Task: estimate the HSE06 on r2SCAN geometries result for an In atom (bonded to 5 O; 3.14 Å from the defect) at interstitial H (charge +1; as a hydroxyl; nearest metals In at 2.6 Å, In at 2.6 Å, In at 2.9 Å, Ga at 3.1 Å and In at 3.1 Å) in amorphous InGaZnO<sub>4</sub> with a low mass density of 5.24 g cm⁻³ (remark: such values missed their lab check, which had only other elements; a learned potential made the glass).
Answer: ¹¹⁵In nuclear quadrupole coupling constant (C_Q) 233 MHz

Q: What does HSE06 on r2SCAN geometries give for an In atom (bonded to 5 O and 1 H; to 6 O without the defect; 2.08 Å from the defect) at an O vacancy holding one H (charge +1; as H on metal; the missing O was bonded to 1 In, 1 Ga and 1 Zn; nearest metals Ga at 1.7 Å, Zn at 2.1 Å, In at 2.1 Å, In at 3.6 Å and In at 3.8 Å) in amorphous indium gallium zinc oxide with an atomic ratio of In:Ga:Zn = 2:1:1 (remark: such values missed their lab check, which had only other elements; a learned potential made the glass)?
A: The ¹¹⁵In nuclear quadrupole coupling constant (C_Q) is -268 MHz.

Task: estimate the r²SCAN result for an In atom (neighbours O at 2.05, 2.13, 2.19 and 2.20 Å; H at 1.88 Å; nearest metal In at 3.32 Å; 1.88 Å from the defect) at an O vacancy holding one H (charge +1; as H on metal; the missing O was bonded to 3 In; nearest metals In at 2.2 Å, In at 2.2 Å, In at 2.3 Å, In at 3.8 Å and In at 3.8 Å) in In<sub>2</sub>O<sub>3</sub> with an amorphous structure (remark: such values missed their lab check, which had only other elements; a learned potential made the glass).
Answer: ¹¹⁵In nuclear quadrupole coupling constant (C_Q) -192 MHz and quadrupolar asymmetry 0.24

Task: estimate the HSE06 on r2SCAN geometries result for an In atom (bonded to 5 O; 3.85 Å from the defect) at an O vacancy (charge +2; the missing O was bonded to 3 In; nearest metals In at 2.5 Å, In at 2.5 Å, In at 2.5 Å, In at 3.3 Å and Zn at 3.4 Å) in amorphous indium gallium zinc oxide with an atomic ratio of In:Ga:Zn = 2:1:2 (remark: such values missed their lab check, which had only other elements; a learned potential made the glass; includes a lasting rearrangement of the glass).
Answer: ¹¹⁵In nuclear quadrupole coupling constant (C_Q) -297 MHz